First-principles data

When Mg2Al2Se5 (No. 164) is calculated with r2SCAN+rVV10, the atomic volume is 23.1 Å3/atom.
When AuTaO4 (No. 2) is calculated with r2SCAN+U, the BTE-calculated LTC along the a axis at 300 K using r2SCAN+U is 12.64 W/(m K), the lattice thermal conductivity along the b axis at 300 K (BTE, r2SCAN+U) is 16.90 W/(m K), the lattice thermal conductivity along the c axis at 300 K (BTE, r2SCAN+U) is 13.57 W/(m K), the phonon thermal conductivity κph in the direction where it is highest, from the Boltzmann equation with r2SCAN+U at 300 K is 21.57 W/(m K), the Λ50 (r2SCAN+U phonon BTE, 300 K) is 101.2 nm and the average lattice thermal conductivity of the isotopically pure crystal at 300 K (BTE, r2SCAN+U) is 15.66 W/(m K).
We ran r2SCAN on Y2Ag3 (No. 139) and found that its atomic volume is 22.3 Å3/atom.
When Ta2Mo2O11 (No. 166) is calculated with a fit to the RPA's screening (on r2SCAN's bands), the inverse screening length is 1.27 Å⁻¹.
When Sc5GeTe4 (R-3m) is calculated with r2SCAN+rVV10, the net magnetic moment μ is 0.00 μB/atom.
We ran r2SCAN on a (110)-oriented surface of Nb2Co (No. 140) (ISPIN = 1) and found that its specific surface energy is 2.69 J/m^2.
When a (311)-oriented surface of galena (lead(II) sulfide) is calculated with r2SCAN, the specific surface energy is 0.32 J/m^2.
We ran HSE06 on Ca2SiS4 (calcium thiosilicate) (No. 62) and found that its theoretical Eg^dir is 4.26 eV.
We ran r2SCAN+rVV10 on a (100)-oriented surface of CuAu-type NiPt and found that its vacuum work function is 4.89 eV.
When CuGa2AsTe2 (No. 119) is calculated with r2SCAN+rVV10, harmonic, the softest cell-doubling zone-boundary phonon in r2SCAN (imaginary frequencies given as negative) is 40 cm^-1, the highest zone-centre mode frequency from r²SCAN, neglecting LO–TO splitting is 252 cm^-1, the minimum optical phonon frequency at q = 0 (r2SCAN, imaginary given as negative) is 54 cm^-1, the average phonon frequency ⟨ω⟩ calculated with r2SCAN is 150 cm^-1, the zero-point energy (ZPE) calculated with r2SCAN is 27.8 meV atom⁻¹ and the r2SCAN first phonon gap ω_top/ω_bottom (no gap = 1) is 1.
We ran r2SCANh on Sr4Ti5Si4O22 (C2/m) and found that its εs is 19.7.
We ran r2SCAN+rVV10 on ordered In0.125Ga0.875Bi (No. 216) and found that its net magnetic moment μ is 0.00 μB/atom.